| compound | space group | method | result |
|---|---|---|---|
| double perovskite Ca2CrO6Ta | - | r²SCAN+U | Cr 3d PDOS per atom integrated over occupied states 4.1; Cr 3d-band center vs. VBM (occupied states) -2.27 eV; Ta 5d PDOS per atom integrated over occupied states 2.4; Ta 5d-band center vs. VBM (occupied states) -4.62 eV; O 2p PDOS per atom integrated over occupied states 5.1; O 2p-band center vs. VBM (occupied states) -3.14 eV |
| TlCePdSe3 | P21/m | r²SCAN+rVV10 | bare intraband plasma frequency ħω_p 1.44 eV; smallest principal Drude plasma energy ħω_p 0.17 eV; first (lowest) plasmon energy 13.35 eV; opaque-surface solar absorptance α_sol 68 %; visible light transmittance of a 10 nm film 49 %; spectral width of the hyperbolic regime 0.10 eV |
| B2BaO6Sc | R-3 | DFT-r2SCAN | magnetic moment on the oxygen atom 0.12 μB |
| Au3Cs3K | C2/m | DFT-r2SCAN | formation enthalpy -0.28 eV atom⁻¹ |